When Zr on B's site in zinc-blende BP (F-43m) (charge +1, Zr relaxed off the site, no free-carrier scattering, 1e20 defects/cm³) is calculated with HSE06 (partly with r2SCAN force constants) + T-matrix and Boltzmann transport (remark: the same calculation in r2SCAN missed its lab check on dopants that give free carriers; from a small supercell, whose images affect the defect strongly), the average inverse relaxation time for phonon-defect scattering at 1.5 THz (force-constant change ΔK only) is 0.14 ns⁻¹, the average inverse relaxation time for phonon-defect scattering at 2 THz (force-constant change ΔK only) is 0.46 ns⁻¹, the average inverse relaxation time for phonon-defect scattering at 3 THz (force-constant change ΔK only) is 2.6 ns⁻¹, the average inverse relaxation time for phonon-defect scattering at 4 THz (force-constant change ΔK only) is 9.7 ns⁻¹, the average inverse relaxation time for phonon-defect scattering at 6 THz (force-constant change ΔK only) is 190 ns⁻¹ and the average inverse relaxation time for phonon-defect scattering at 8 THz (force-constant change ΔK only) is 160 ns⁻¹. We ran rev-vdW-DF2 on r2SCAN+rVV10 geometries on the reaction Si-Si + H2O → Si-OH + H-Si of one molecule with one Si-Si bond in amorphous Si:H at 10 at.% H concentration (cell composition H12Si108) (at one 2.43 Å bond picked for a low transition state and for a low product, with the attacked Si bonded to 4 Si, and the leaving Si to 4 Si at angles of 62°, 91° and 119° to the bond) (remark: not checked against measurements; a learned potential made the glass; some cells of the glass have a lower form) and found that its energy of the pre-reaction complex relative to the gas-phase molecule and the bare glass is 0.21 eV. When an O atom (bonded to 1 In and 3 Zn; 2.90 Å from the defect) at an O vacancy (charge +2; the missing O was bonded to 1 In and 2 Zn; nearest metals In at 2.3 Å, Zn at 2.6 Å, Zn at 2.9 Å, Zn at 2.9 Å and Zn at 3.1 Å) in amorphous In-Ga-Zn oxide (In:Ga:Zn = 1:3:6) is calculated with HSE06 on r2SCAN geometries (remark: such values missed their lab check; a learned potential made the glass), the electric quadrupole coupling constant C_Q of the O-17 nucleus is -1.55 MHz. When the reaction Si-C + HCl → Si-Cl + H-C of one molecule with one Si-C bond in Si32C16O48H32 model of organosilicate glass (SiCOH) in which one bridge in four is CH2 (averaged over 3 representative bonds) is calculated with rev-vdW-DF2 on r2SCAN+rVV10 geometries (remark: barely checked against measurements; the glass is a bond-switching model; probably about 0.2 eV too low, to judge by coupled cluster on molecules), the transition-state energy relative to the gas-phase molecule and pristine glass is 1.73 eV and the barrier to reaction from the molecule's energetically most favourable state beside the bond is 1.98 eV.